DFT results

DFT (r2SCAN) predicts that the RhAsTe (001) surface in No. 198 (thickness t = 15.4 Å) has an IP of 5.0 eV.

PET-MAD-S 1.6 (machine-learned potential) predicts that In8Se3S in Cm has a max. Γ phonon freq. (computed cell) of 170.5 cm⁻¹ and a mixing energy relative to In2Se and In2S in the Cmcm structure of 2.526 meV atom⁻¹.

DFT (LDA) gives the Ti2In5 (100) surface in No. 127 (thickness t = 14.9 Å) a DOS near EF (about ±0.2 eV) of 0.901 states/eV per atom.

BEEF-vdW gives the TiCo5 (100) surface in No. 65 (thickness t = 7.0 Å) (remark: doubtful) a DOS near EF (about ±0.2 eV) of 1.197 states/eV per atom, a spin polarisation in the vicinity of the Fermi level of -68.37 % and a maximum local spin moment of 1.734 μB.

DFT (r2SCAN) predicts that the Zr2NiP2 (10-10) surface in No. 194 (thickness t = 13.0 Å) has a DOS near EF (about ±0.2 eV) of 0.329 states/eV per atom.

DFT (r2SCAN) predicts that Pd5Cu2Sb in No. 139 has an a-axis length of 4.063 angstrom, a c-axis length of 14.22 angstrom, a density of 11.05 g/cc, an average nearest-neighbor distance of 2.644 angstrom and a smallest interatomic separation of 2.591 angstrom.

PBEsol+U gives Ce substituting for Nb (Ce_{Nb}) (12-fold site) in Nb5Se4 in No. 87 (sublattice concentration 1/15) a DOS near EF (about ±0.4 eV) of 0.667 states/eV per atom.

MACE-MPA-0 (machine-learned potential) gives Cd substituting for In (Cd_{In}) in pyrochlore-type indium disilicate (sublattice concentration 1/8) a substitutional energy of 1.4 eV.

hybrid DFT (HSE06) predicts that La3BiIn4O12 in No. 6 has an E_f of -2.3 eV/atom.

SOGGA gives the RbNiInCl6 (11-20) surface in No. 149 (thickness t = 12.7 Å) an IP of 6.3 eV.

r²SCAN+D3(BJ) predicts that an atomically thin sheet of TaWS3Se in No. 6 (2 layers thick) has an average nearest-neighbor distance of 2.439 angstrom, a height difference Δz between the highest and lowest atoms of 9.450 angstrom and a mean interlayer distance of 6.197 angstrom.

DFT (LDA) gives In substituting for Y (In_{Y}) in Y3ScO6 in No. 148 (sublattice concentration 1/12) (remark: doubtful: it includes the strain energy of another functional's geometry) a substitutional energy of 5.7 eV.

MACE-MPA-0 (machine-learned potential) predicts that ScCo2Al in No. 221 has a V/N of 13 Å^3/atom.

r²SCAN+SOC predicts that Ir substituting for Rh (Ir_{Rh}) (next to 12 Rh) in Rh3Pd in No. 123 (sublattice concentration 1/24) has a DOS near EF (about ±0.4 eV) of 1.389 states/eV per atom.

r²SCAN+SOC predicts that Al substituting for Ga (Al_{Ga}) in WNi6Ga in No. 123 (sublattice concentration 1/4) has a DOS near EF (about ±0.4 eV) of 0.689 states/eV per atom.

hybrid DFT (HSE06) predicts that the (100) surface of Na3CoO2 in P42/mnm (13.9 Å film) has an average nearest-neighbor distance of 2.020 angstrom, a film thickness (nucleus to nucleus) of 13.62 angstrom and a smallest interatomic separation of 1.730 angstrom.